Formula, Case, Method, Remark, "r_min(C–Ta), charge state q = -2 [Å]", Magnitude of the C displacement from its lattice site for defect charge -2 [Å]
B-Ta2O5, "C_{O}, on the 8f site with 2 Ta neighbours at a mean 1.92 Å", HSE, this charge state isn't settled, 1.87, 0.38